DFT results

According to PBE, Y5Ni2Sb (I4/mcm) has a lattice constant a of 7.653 Å and a lattice constant c of 13.38 Å.

At the LDA level, orthorhombic PbO (lead monoxide) (Cmce) shows a hole mass (harmonic mean over directions) of 1.586 m_e.

At the revPBE level, GaB2As3 (Imm2) (remark: doubtful) shows a mean electron effective mass of 0.30 m_e.

At the revTPSS level, orthorhombic W3VGe4Si4 (Imm2) shows a formation energy of -0.32 eV/atom.

According to BLYP, 2H-aluminium phosphide (uniaxial strain ∥ [1-100]: -2%) has a volume of 21.8 Å³/atom.

At the PBE level, tetragonal Ti2SrCaO6 (P4/mmm) (pressurized to 1.5 GPa) (remark: doubtful) shows a hole mass (harmonic mean over directions) of 1.167 m_e.

At the PBEsol level, trigonal Zn6Cd2S7Se (P3m1) (ε_biax = -1.6% in the (0001) plane) (remark: doubtful) shows a strain normal to the (0001) plane of 1.139 %.

According to PBE, orthorhombic AgAu2Co (Pmm2) (ε_biax = +1% in the (001) plane) has a density of states within about 0.2 eV of the Fermi level of 0.992 states/eV per atom, a mean Fermi velocity of 2.896 10⁵ m/s, a spin polarisation near the Fermi level of -67.49 %, a largest spin moment on one atom of 1.842 μB, an energy relative to the unstrained cell of 1.625 meV/atom and a mean in-plane stress, positive in tension of 1.351 GPa.

According to HSE06, RbO3Cl (R3m) has a theoretical smallest direct gap of 6.994 eV.

According to LDA, cubic perovskite PbSnO3 (Pm-3m) has a bulk modulus of 181 GPa.

At the PBE level, tetragonal ScCaRbN2 (P-4m2) (remark: doubtful) shows a mean electronic relative permittivity of 5.362 and a long-wavelength refractive index (mean over directions) of 2.316.

At the MACE-MPA-0 (machine-learned potential) level, trigonal AlB2P2N (P3m1) (remark: doubtful: it relaxed to a cell whose proportions differ from the given one's by over 8%) shows a volume of 11.0 Å³/atom.